DFT results

amorphous SiO2 slab carrying 4.1 F atoms per nm² of surface, etch step (*O)2SiF2 + HF(g) + H2O(g) → (*O)SiF3 + *OH + H2O(g) (HF breaking the Si-O back bond, with H2O as the proton's relay), attack on the 1.61 Å bond of the Si with pre-reaction bonds to F (1.56, 1.58 Å) and O (1.60, 1.61 Å), in a cell of 1.45 nm² by HSE06-D3(BJ)//r2SCAN+rVV10 with a CCSD(T) cluster correction (remark: not checked against measurements; one patch of a glass that a learned potential made; one site of one small amorphous model; the surface is metastable, as it has a lower form) → co-adsorption energy of both molecules before reaction (negative if bound) -0.85 eV, reaction energy (from the separated reactants to the separated products) -0.31 eV, reaction energy (from the separated reactants to the adsorbed products, before desorption) -0.84 eV, desorption energy of the gaseous product 0.53 eV
Si(100)-(2×1) surface with every surface dimer terminated by one H per atom, etch step (*Si)2SiF2 + HF(g) + NH3(g) → (*Si)SiF3 + *SiH + NH3(g) (HF breaking the Si-Si back bond, with NH3 as the proton's relay; once the site has reacted with 1 HF), surface area of 1.18 nm² per cell by ωB97M-V//r2SCAN+rVV10 with a CCSD(T) cluster correction (remark: not checked against measurements) → co-adsorption energy of both molecules before reaction (negative if bound) -0.87 eV, reaction energy (from the separated reactants to the separated products) -1.27 eV, reaction energy (from the separated reactants to the adsorbed products, before desorption) -1.51 eV, desorption energy of the gaseous product 0.24 eV
(100) germanium with a 2×1 dimer reconstruction and every dimer atom singly H-terminated, etch step (*Ge)2(*GeH)GeH + H2O(g) + H2O(g) → (*Ge)2(*GeH)Ge(OH) + H2(g) + H2O(g) (H2O replacing H, with a second H2O as the proton's relay), simulation cell of 1.28 nm² by r2SCAN+rVV10 (remark: not checked against measurements) → co-adsorption energy of both molecules before reaction (negative if bound) -0.68 eV, reaction energy (from the separated reactants to the separated products) -0.01 eV, reaction energy (from the separated reactants to the adsorbed products, before desorption) -0.58 eV, desorption energy of both gaseous products 0.57 eV
2×1-reconstructed Si0.5Ge0.5(100) surface, one H per dimer atom, etch step (*Ge)2(*SiH)GeH + HF(g) + HF(g) → (*Ge)2(*SiH)GeF + HF(g) + H2(g) (HF replacing H, with a second HF as the proton's relay), surface area of 1.22 nm² per cell by HSE06-D3(BJ)//r2SCAN+rVV10 (remark: not checked against measurements; one random arrangement of the alloy) → co-adsorption energy of both molecules before reaction (negative if bound) -0.50 eV, reaction energy (from the separated reactants to the separated products) -0.21 eV, reaction energy (from the separated reactants to the adsorbed products, before desorption) -0.71 eV, desorption energy of both gaseous products 0.49 eV